DFT results

hexagonal CaIn2As2 (P63/mmc) by r²SCAN+rVV10 -> calculated electronic band gap 0.36 eV
w-boron nitride (P63mc) by hybrid DFT (HSE06) -> calculated electronic band gap 6.52 eV; vs lab value: BN (hexagonal, P63/mmc): band gap = 5.9 eV (direct)
rhombohedral Sc4InN5 (R-3m) by DFT (r2SCAN) -> calculated electronic band gap 0.85 eV
triclinic Mg3HfBe2B26 (P1) by hybrid DFT (HSE06) -> calculated electronic band gap 1.22 eV
cubic Y3BiO6 (Ia-3) by hybrid DFT (HSE06) -> calculated electronic band gap 3.53 eV
spinel dilithium molybdate by hybrid DFT (HSE06) -> calculated electronic band gap 5.48 eV
CeSiO4 (I41/amd) by DD-r²SCANH with spin-orbit coupling -> calculated electronic band gap 3.54 eV
CuZn23Mo7TcN32 (Cm) by r²SCANh -> calculated electronic band gap 1.60 eV
rhombohedral Be3B13N15 (R3m) by DD-RSH-CAM -> calculated electronic band gap 3.62 eV
cubic lanthanum aluminum oxide by hybrid DFT (HSE06) -> calculated electronic band gap 4.86 eV; vs lab value: LaAlO3 (perovskite): band gap = 5.6 eV (d-state bandgap)
triclinic Cs2WO(O2)F4 (P1) by hybrid DFT (HSE06) -> calculated electronic band gap 4.99 eV
tetragonal HgBeTe2 (I-42d) by DFT (r2SCAN) -> calculated electronic band gap 1.43 eV
monoclinic Ta2O5 (tantalum(V) oxide) (C2/m) by DFT (r2SCAN) -> calculated electronic band gap 2.77 eV; vs lab value: Ta2O5 (phase not stated): band gap = 4.0 eV
cubic Co3Al4 (Ia-3d) by DFT (r2SCAN) -> calculated electronic band gap 0.00 eV
rhombohedral Bi2Ge3Se6 (R3m) by r²SCAN+rVV10 -> calculated electronic band gap 0.00 eV
hexagonal PbI2 (lead diiodide) (P63/mmc) by HSE06+D3 -> calculated electronic band gap 2.41 eV; vs lab value: PbI2 (2H, P-3m1): band gap = 2.55 eV (series limit of Wannier exciton lines, optical absorption)